Computed values

transition state of the gas-phase abstraction Ru(cymene)(chd) + CH3 → Ru(cyclo[CH2CHCHCHCHCH])(cymene) + CH4, doublet path; chd: 1,3-cyclohexadiene, cymene: p-cymene / ωB97X-D3(BJ) / C-H distance (breaking bond): 1.27 Å / C-H Mayer bond order (breaking bond): 0.56 / C-H distance (forming bond): 1.43 Å / C-H Mayer bond order (forming bond): 0.48
H-occupied O vacancy in amorphous Ga-Sn oxide with Ga:Sn = 1:1, charge +1, with H bonded to Sn at 1.83 Å, Sn at 1.87 Å, and 2.77 Å from the nearest O / DFT-r2SCAN (remark: a learned potential made the glass; this method's wavenumbers just missed their lab check) / highest harmonic wavenumber of H: 1720 cm-1 / Bader charge of H: -0.42 e
rutile SnO2 (space group P42/mnm), Cr on Sn's site, in its lowest form at each charge / DD-r2SCAN (remark: the spin is unsure; not checked against measurements) / transition level above valence band (+1/0): 0.63 eV / pressure coefficient of the transition level's height above the valence band (+1/0): 10 meV/GPa / pressure coefficient of the transition level's depth below the conduction band (+1/0): 44 meV/GPa
amorphous phase of In-Ga-Zn-O with 1:2:1 cation stoichiometry, O atom (of a hydroxyl; neighbours Ga at 1.90 Å (which has 4 O), Ga at 1.95 Å (5 O); H at 0.967 Å; 0.97 Å from the defect) at interstitial H (charge +1; as a hydroxyl; nearest metals Ga at 2.4 Å, Ga at 2.5 Å, Zn at 2.9 Å, In at 3.1 Å and Ga at 3.2 Å), 1 eV broadening, energy scale calibrated to ZnO's measured peak / r2SCAN with half a core hole (remark: not checked against measurements; a learned potential made the glass) / peak cross-section of the O K-edge absorption (1st of 2 peaks): 1.48 Mb / peak cross-section of the O K-edge absorption (2nd of 2 peaks): 0.47 Mb
the reaction Si(CH3)3(OC(CH3)(CHC(CH3)(O)))* → acac* + Si(CH3)3* on Ni(111), acac: acetylacetonate / RPBE//rev-vdW-DF2 (remark: not checked against measurements) / reaction energy (each species adsorbed separately): 0.26 eV
GaF3(01-12) slab at its fivefold-coordinated site, reaction Ga* + 3 F* + 3 H2O(g) → Ga vacancy + Ga(OH)3(g) + 3 HF(g) at a top Ga atom (originally bonded to 5 F), 2.01 nm² cell / HSE06-D3(BJ)//r2SCAN+rVV10 (remark: r2SCAN+rVV10 missed its lab check on which materials etch) / overall reaction energy per atom removed: 4.84 eV
hexagonal La2O3 (space group P-3m1), Ti on La's site, net spin 0 μB at charge -1 and 1 μB at charge -2 / DD-r2SCAN (remark: the spin is unsure; a lower electronic state was found; such values missed their lab check) / vertical photoionization energy (electron release from charge -2): 1.80 eV
amorphous GaZnO_x (Ga/Zn = 1/1), Zn atom (with a share of the trapped electrons; neighbours O at 1.92, 1.99 and 2.00 Å; nearest metal Zn at 2.55 Å; 1.64 Å from the defect) at an O vacancy (charge 0; the missing O was bonded to 1 Ga and 3 Zn; nearest metals Zn at 1.6 Å, Zn at 1.6 Å, Zn at 1.9 Å, Ga at 2.2 Å and Ga at 3.2 Å) / LAK ΔSCF on r2SCAN geometries (remark: not checked against measurements; a learned potential made the glass) / core-level Zn 2p binding-energy shift (relative to its element's mean in the defect-free film): 0.05 eV
CoSi2 (space group Fm-3m), interstitial B, most stable site, B takes a site of Co and pushes that atom out, B next to 8 Si, host Co displaced off the lattice sites, B taken from B2H6 with release of H2 / RPBE on rescaled r2SCAN geometries (remark: not checked against measurements; the lowest interstitial has a host atom off its site, which may take a high barrier to reach; in the undisturbed crystal it would dissolve less, bind to vacancies much more strongly and perhaps move faster) / solution energy (without zero-point energy): 1.01 eV / solution energy (with zero-point energy from r2SCAN): 0.66 eV
monoclinic HfO2, Ti atom occupying a Hf lattice site neighboring a Ca atom occupying a Hf lattice site, charge -1, spin 1/2, about C1 symmetry, nucleus: O with 3 Hf at 2.15 to 2.18 Å and 1 O at 2.16 Å, with the most spin / DFT-HSE06 (remark: this charge is never the stable one) / net p spin on the atom (in its PAW sphere): 0.487 electrons
clean Ir(111), C atom (bonded to H and 2 C) of intact adsorbed HfCp(NMe2)3, coverage 0.98 per nm² / RPBE ΔSCF on r2SCAN+rVV10 geometries (remark: not checked against measurements; partly dissociated, with a bond stretched by over 18%) / core-level C 1s binding-energy shift (relative to C bonded to H, 2 C and Hf in gaseous HfCp(NMe2)3, after adding the adsorbate-free surface's work function): -0.70 eV
hydroxylated monoclinic ZrO2(-111) surface (4.5 bridging OH/nm²), surface Zr atom (bonded to 6 O, and to N of the adsorbate; 1.5 Å below the adsorbate-free surface's top heavy atom; one of 2 alike) beside the adsorbed product of the step O-H* + Ti(NMe2)4 → O-Ti(NMe2)3* + HNMe2, coverage 0.75 per nm² / r2SCAN ΔSCF on r2SCAN+rVV10 geometries (remark: its lab check passed, but had no case like this; the product may have lower forms; less sure for a transition metal in a compound) / core-level Zr 3d5/2 binding-energy shift (relative to the substrate's own line): -0.11 eV / initial-state part of the Zr 3d5/2 shift (relative to the substrate's own line): -0.10 eV / final-state (screening) part of the Zr 3d5/2 shift (relative to the substrate's own line): -0.01 eV